Computed values

[HSE06 on r2SCAN+rVV10 geometries] polar orthorhombic (Pca21) HfO2 with uncompensated vacancies on 1.56% of the O sites, (001) film at 0% biaxial strain, Hf32O63 cell (remark: not checked against measurements): calculated band gap (counting any defect levels) = 2.75 eV
[HSE06 on r2SCAN+rVV10 geometries] bulk hexagonal (wurtzite) AlN, stress tensor σ = 0 (remark: not checked against measurements): calculated band gap = 5.67 eV
[LDA] N-doped rutile TiO2 (2 N on O sites and 1 O vacancy per 16 formula units), lowest in energy of the arrangements tried, relaxed to σij = 0, Cm space group (remark: not checked against measurements): calculated band gap = 1.74 eV
[PBEsol] monoclinic (P21/c) HfO2 with W on 6.25% of the cation sites and compensating vacancies on 3.12% of the cation sites, stress-free, one quasi-random Hf29W2O64 cell (remark: not checked against measurements): calculated band gap (counting any defect levels) = 2.42 eV